DFT results

| compound | case | theory | Ru-Cl distance (bond that the reaction breaks) [Å] | Ru-Cl Mayer bond order (bond that the reaction breaks) | Zn-C distance (bond that the reaction breaks) [Å] | Zn-C Mayer bond order (bond that the reaction breaks) | Ru-C distance (bond that the reaction forms) [Å] | Ru-C Mayer bond order (bond that the reaction forms) |
|---|---|---|---|---|---|---|---|---|
| pre-reaction complex of the gas-phase ligand exchange RuCl2(CO)3 + Zn(C2H5)2 → Ru(C2H5)Cl(CO)3 + Zn(C2H5)Cl | singlet | ωB97X-D3(BJ) | 2.37 | 0.79 | 1.99 | 0.89 | 3.46 | 0.00 |